Computed values

Q: What does transition-state theory on r²SCAN+rVV10 give for the reaction Zn-O + CH3OH → Zn-OCH3 + H-O of one molecule with one Zn-O bond in glassy Zn2SiO4 (one Zn–O bond (1.94 Å, chosen for a low saddle-point energy), Zn under attack 4-fold coordinated by O, leaving O shared by 1 Si and 2 Zn at 91° and 164° to the bond) (remark: not checked against measurements; a learned potential made the glass; other bonds change too; the search is unsure in glasses with a metal; rough, as the saddle's unstable mode wasn't resolved; the attacked bond doesn't fully break; counted from a lower form of the glass; no tunnelling or back reaction)?
A: The log10 per-bond rate (s⁻¹, equilibrated with 1 bar of gas, 400 °C) is 7.5 and the log10 per-bond rate (s⁻¹, equilibrated with 1 bar of gas, 900 °C) is 5.6.

Task: estimate the transition-state theory on r²SCAN+rVV10 result for the reaction Ta-N + CH3OH → Ta-OCH3 + H-N of one molecule with one Ta-N bond in glassy Ta3N5 (one scissile bond of 1.98 Å selected for a low-lying transition state, with 5 N around the target Ta and 3 Ta around the leaving N, whose other bonds are at 95° and 159° to it) (remark: not checked against measurements; a learned potential made the glass; other bonds change too; may be several orders of magnitude too high; the search is unsure in glasses with a metal; the attacked bond doesn't fully break; no tunnelling or back reaction).
Answer: log10 per-bond rate (s⁻¹, equilibrated with 1 bar of gas, 25 °C) -14.9